Computed values

## C2H6(ads) on TiSi2(021) (C49 structure, Si termination, a < c < b)
detailed balance with unit sticking on rev-vdW-DF2 results
remark: this method missed its lab check on binding energies
log₁₀ of the desorption rate coefficient in s⁻¹ at 200 °C: 11.9
log₁₀ of the desorption rate coefficient in s⁻¹ at 300 °C: 12.1
log₁₀ of the desorption rate coefficient in s⁻¹ at 400 °C: 12.2

## amorphous TaN with one Ta atom replaced by Mg, mean over sites
PBEsol on r2SCAN geometries results
remark: not checked against measurements; a learned potential made the glass
E_sub with μ_Mg and μ_Ta set to the bulk elements: 0.77 eV

## intact O2 molecule in the interstitial space of amorphous In–Ga–Zn oxide (In/Ga/Zn = 1/2/1), at a site beside a void where it rests at charge 0 as a triplet O2 molecule, with O bonded to In at 2.59 Å, and O bonded to In at 2.45 Å
r2SCAN results
remark: a learned potential made the glass; not checked against measurements, and a related check on crystals missed; one site in one model
(0/2-) transition level below the conduction band: 0.67 eV

## bare Ru(0001) surface relative to the AlN(0001) surface with NH2 on three quarters of its outermost Al atoms and NH3 on the remainder, initial uptake of bis(ethylcyclopentadienyl)ruthenium after the inhibitor 3-hexyne (100 Pa; a layer with a one-molecule gap in each cell wherever it stays), precursor at 10 Pa
transition-state theory on r2SCAN+rVV10 (no better than guessing on published processes) results
remark: this method missed its lab check on sticking probabilities; first steps on ideal surfaces, not a film's selectivity; this approach missed its lab check on selectivity; uptake on AlN may be too low; uptake on Ru(0001) is rough
orders of magnitude by which uptake on Ru(0001) is faster than on AlN at 150 °C: 32.3
orders of magnitude by which uptake on Ru(0001) is faster than on AlN at 250 °C: 25.9
orders of magnitude by which uptake on Ru(0001) is faster than on AlN at 350 °C: 21.6